Calculated properties

With LDA, we obtain for As1 Ga3 N3 Sb1 (space group P3m1, trigonal) (remark: doubtful: it includes the strain energy of another functional's geometry) a formation enthalpy of -0.19 eV/atom.

With BLYP, we obtain for zirconium rhodium phosphide (ZrRhP) (space group F-43m, cubic) a formation enthalpy of -1.07 eV/atom.

Calculations on Ta2WMoAs4 (space group Amm2) with MS1 (remark: doubtful: it includes the strain energy of another functional's geometry) yield a formation enthalpy of -0.30 eV/atom.

Calculations on Ag5Y intermetallic (space group P4/mmm, tetragonal) with HSE06 yield a formation enthalpy of -0.11 eV/atom.

Calculations on S6 Se2 Sn1 Ti1 Zr2 (space group Cm, monoclinic) with rVV10 yield a formation enthalpy of -1.24 eV/atom.

With HSE06, we obtain for cesium potassium gold phosphide (CsKAuP) (space group P21/m, monoclinic) a formation enthalpy of -0.49 eV/atom.

With mBEEF, we obtain for Zr2PtSi2 (space group P4/mbm) a formation enthalpy of -1.07 eV/atom.

With rev-vdW-DF2, we obtain for strontium iron gold oxide (Sr2FeAuO6) (space group R-3, rhombohedral) (remark: not the ground state; doubtful: it includes the strain energy of another functional's geometry) a formation enthalpy of -1.76 eV/atom.

Calculations on ordered Ba0.25Sr1.75Au (space group P3m1, trigonal) with rVV10 (remark: doubtful: it includes the strain energy of another functional's geometry) yield a formation enthalpy of -0.56 eV/atom.

Calculations on MgScPt intermetallic (space group Cmcm, orthorhombic) with mBEEF (remark: doubtful: it includes the strain energy of another functional's geometry) yield a formation enthalpy of -0.98 eV/atom.

With SCAN, we obtain for magnesium mercury zinc oxide (MgHgZn2O4) (space group Pmm2, orthorhombic) (remark: doubtful: it includes the strain energy of another functional's geometry) a formation enthalpy of -1.60 eV/atom.

Calculations on CaGa3 intermetallic (space group Pm-3m, cubic) with PET-OMat-S (machine-learned potential) yield a formation enthalpy of -0.30 eV/atom.